Calculated properties

According to PBEsol, a neutral Cd-on-Te antisite defect in trigonal Cd$_2$Zn$_2$Se$_2$TeS in P3m1, trigonal (32-site supercell, all Δμ = 0 relative to the elemental phases) has a formation enthalpy of 3.02 eV.

According to r2SCAN, a neutral Ag-on-Au antisite defect in tetragonal AgAuF$_4$ (silver tetrafluoroaurate) in I4/mcm, tetragonal (24-site supercell, all Δμ = 0 relative to the elemental phases) (remark: doubtful) has a formation enthalpy of -0.19 eV.

According to SevenNet-l3i5 (machine-learned potential), a neutral Pd-on-Zn antisite (next to 8 Cd, 2 Pt and 2 Zn) in PdPtCd4Zn2 in Pmm2 (32-atom cell, from the pure elements) has a formation enthalpy of -0.59 eV.

At the PBEsol level, the neutral Ti vacancy (site 2 of 4) in monoclinic Pb$_5$HfTi$_4$O$_{15}$ in Cm, monoclinic (25-site supercell, all Δμ = 0 relative to the elemental phases) shows a formation enthalpy of 11.59 eV.

At the vdW-DF-cx level, a neutral Sn interstitial in NaCl-type tin selenide (supercell of 32 atoms, under selenium-rich conditions) (remark: doubtful: it includes the strain energy of another functional's geometry) shows a formation enthalpy of 4.37 eV.

At the PET-OMat-S+D3(BJ) (machine-learned potential) level, the neutral Na vacancy in rhombohedral NaBr (sodium bromide) in R$\bar{3}$m, rhombohedral ((111) biaxial strain ε = +1.5%, 32-atom cell, Br-rich limit) shows a formation enthalpy of -0.21 eV.

According to optB88-vdW, the neutral Hf vacancy in trigonal HfSSe in P3m1, trigonal (27-site supercell, all Δμ = 0 relative to the elemental phases) (remark: doubtful: it includes the strain energy of another functional's geometry) has a formation enthalpy of 7.50 eV.

At the LDA level, a neutral Mo-on-W antisite defect (site 1 of 2) in trigonal W$_2$MoS$_4$Se$_2$ in P3m1, trigonal (36-site supercell, all Δμ = 0 relative to the elemental phases) (remark: doubtful: it includes the strain energy of another functional's geometry) shows a formation enthalpy of -0.32 eV.